DFT results

| crystal | symmetry | system | theory | remark | E_form [eV/atom] | lab value |
|---|---|---|---|---|---|---|
| U2AsPS2 | P4/nmm | 2 + 2 superlattice | hybrid DFT (HSE06) | doubtful: it includes the strain energy of another functional's geometry | -1.53 | - |
| Ag2AlFeCl6I2 | P1 | 1:1 superlattice | MACE-MPA-0 (machine-learned potential) | doubtful: it relaxed to a cell whose proportions differ from the given one's by over 8% | -0.97 | - |
| Ti3Pb | Pm-3n | - | rMS-RPBEl | doubtful: it includes the strain energy of another functional's geometry | -0.14 | - |
| Au2In3 | P-3m1 | - | DFT (PBEsol) | - | -0.18 | - |
| Fe2PtPdGe2 | P4mm | - | WC | - | -0.26 | - |
| ordered Mo0.5W0.5CrNi | Imm2 | 1:1 superlattice | PET-OMat-S (machine-learned potential) | - | 0.05 | - |
| ordered CaCoSn0.5Si0.5 | P21/m | 2:2 superlattice | DFT (PBEsol) | - | -0.46 | - |
| Ba2Au3Al4As | P-4m2 | - | optB88-vdW | doubtful: it includes the strain energy of another functional's geometry | -0.69 | - |
| Mo3Mg | Pm-3n | - | PET-OMat-S (machine-learned potential) | - | 0.33 | - |
| CoIr2PdSi2Ge2 | Pm | 1:1 superlattice | SevenNet-l3i5 (machine-learned potential) | - | -0.47 | - |
| MgYCuAs2 | P3m1 | - | PET-OMAD-S (machine-learned potential) | - | -0.83 | - |
| CoIn2 | I4/mcm | - | DFT (LDA) | doubtful: it includes the strain energy of another functional's geometry | -0.07 | - |
| LaLuV2O8 | P2/c | 2:2 superlattice | SCAN+rVV10 | doubtful: it includes the strain energy of another functional's geometry | -3.35 | - |
| Fe3Co2Ir2Cu | P4/mmm | 2:2 superlattice | DFT (r2SCAN) | doubtful: it includes the strain energy of another functional's geometry | -0.07 | - |
| NbCo4Cu | F-43m | - | DFT (PBEsol) | - | -0.08 | - |
| Ti2PdIrSiGe | P21 | 2:2 superlattice | DFT (PBEsol) | - | -0.87 | - |
| rutile-type RuO2 | - | - | SCAN+rVV10 | - | -1.29 | formation enthalpy -72.8 kcal/mol, or -1.05 eV/atom (298 K) |
| ordered KAl0.5In0.5Sb | Cm | 1:1 superlattice | DFT (LDA) | doubtful: it includes the strain energy of another functional's geometry | -0.35 | - |
| VCrPt2 | P4/mmm | 4:4 superlattice | DFT (PBEsol) | - | -0.35 | - |
| Ca2Eu2As2O | I4/mmm | 1:1 superlattice | DFT (PBEsol) | - | -1.77 | - |
| WFePt2 | P4/mmm | - | mBEEF | - | -0.37 | - |
| Lu2SbBi | R-3m | - | PET-MAD-S 1.6 (machine-learned potential) | - | -1.04 | - |
| lithium niobite (LiNbO2) | - | - | MACE-MPA-0 (machine-learned potential) | - | -2.41 | - |
| ordered Ta0.5Nb0.5Al3 | P4/mmm | 1:1 superlattice | DFT (r2SCAN) | - | -0.43 | - |
| TiNbAl2 | P4/mmm | 3:3 superlattice | BEEF-vdW | - | -0.37 | - |
| Nb6GaPt | Pm-3 | - | vdW-DF-cx | doubtful: it includes the strain energy of another functional's geometry | -0.31 | - |
| ordered Cu3Si0.5Ge0.5 | Pmm2 | 1:1 superlattice | DFT (PBEsol) | - | -0.07 | - |
| ordered Hg0.5Cd0.5Se | I-42d | - | PET-OMat-S+D3(BJ) (machine-learned potential) | - | -0.35 | - |
| CaLaCuSe3 | P21/m | - | PET-OMat-S (machine-learned potential) | - | -1.52 | - |
| Zr6Al2BC | R-3m | 2 + 2 superlattice | PET-OMat-S (machine-learned potential) | - | -0.47 | - |
| Ta2CoAgCu4 | Pmm2 | 1 + 1 superlattice | DFT (PBEsol) | - | 0.12 | - |
| Hf2Rh3 | I4/mmm | - | DFT (PBEsol) | - | -0.79 | - |